Within DFT (r2SCAN), CaLa2Ir9 (space group R-3m) is found to have a reflectance at 450 nm of 59 %, a reflectance at 550 nm of 60 %, a reflectance at 633 nm of 64 % and a reflectance at 650 nm of 64 %.